HfS2 on PdSe2 by r2SCAN+rVV10 with HSE06 band edges (remark: this method failed a lab check: barrier for holes) → valence band discontinuity ΔE<sub>v</sub> (positive if higher in the bottom layer) 0.835 eV
trigonal tellurium(10-10) covered by orthorhombic As<sub>2</sub>SO<sub>6</sub>(001) by r2SCAN+rVV10 → interface separation energy 0.22 J/m², minimum interfacial distance 3.15 Å, interface dipole Δ -0.06 eV
film of nickel monosilicide on Ga<sub>2</sub>AsSb(001) by r²SCAN → interfacial energy 1.11 J/m²
Ta on 3C-SiC(110) by r2SCAN with HSE06 band edges (remark: this method failed its lab check) → φ<sub>Bn</sub> 0.32 eV, φ<sub>Bp</sub> 1.90 eV [measured: Ta on SiC (4H): Schottky barrier for electrons = 1.1 eV (film, (0001) face, n-type, I-V)]
film of cubic silicon(100) on tetragonal tungsten trioxide (001) by r2SCAN+rVV10 with HSE06 band edges → valence band discontinuity ΔE<sub>v</sub> (positive if higher in the film) 2.28 eV, conduction band discontinuity ΔE<sub>c</sub> (positive if higher in the film) 1.73 eV
brownmillerite barium indate (100) covered by cubic strontium sulfide (100) by r2SCAN+rVV10 → minimum interfacial distance 2.29 Å
film of Sc<sub>2</sub>Pt on silicon(100) by r²SCAN → interfacial energy 0.06 J/m²
largely disordered AgCr/hafnium oxide by r²SCAN (remark: a learned potential made the glass; this method failed its lab check) → effective work function 3.907 eV
In0.375Al0.625P/GaAs on GaAs(110) by HSE06+SOC → conduction band discontinuity ΔE<sub>c</sub> (positive if higher in the second layer) -0.091 eV, valence band discontinuity ΔE<sub>v</sub> (positive if higher in the first layer) -0.796 eV, calculated band gap of the first layer 2.192 eV, calculated band gap of the second layer 1.304 eV
R-3m PtTe(0001) on R-3m YOF(0001) by r2SCAN+rVV10 (remark: this method failed a lab check: work of separation) → interface separation energy 0.41 J/m²
La(111) on TiO2(110) (rutile structure) by r2SCAN+rVV10 → film–substrate separation 1.25 Å
a-SiO<sub>2</sub>/largely crystalline HfO<sub>2</sub> with a dipole layer of mixed oxide, 50% Bi plus 50% Sn, dosed at 3.6×10¹⁴ cations cm⁻² by r²SCAN (remark: a learned potential made the glass; this method failed its lab check) → ΔVt -0.192 V, extra thickness 1.526 Å, energy relative to the crystalline oxide, normalised per cation 0.101 eV